1. BaLu₂O₄ (Pnma), at T = 600 K: DFT (r2SCAN) cubic anharmonic force as a percentage of the harmonic force at classical thermal displacements 21, four-phonon percentage of the total scattering rate of heat-carrying phonons 9, coherences' conductivity κC as a percentage of total lattice thermal conductivity 15
2. fibrous red phosphorus, at T = 300 K: r2SCAN+rVV10 cubic anharmonic force as a percentage of the harmonic force at classical thermal displacements 14, four-phonon percentage of the total scattering rate of heat-carrying phonons 12, coherences' conductivity κC as a percentage of total lattice thermal conductivity 3
3. barium nickel vanadate (R3̄), at T = 600 K: r2SCAN+U cubic anharmonic force as a percentage of the harmonic force at classical thermal displacements 22, four-phonon percentage of the total scattering rate of heat-carrying phonons 15, coherences' conductivity κC as a percentage of total lattice thermal conductivity 24
4. Bi₄Ni₄Zr₃ (I4̄2m), at T = 300 K: DFT (r2SCAN) cubic anharmonic force as a percentage of the harmonic force at classical thermal displacements 14, four-phonon percentage of the total scattering rate of heat-carrying phonons 3, coherences' conductivity κC as a percentage of total lattice thermal conductivity 2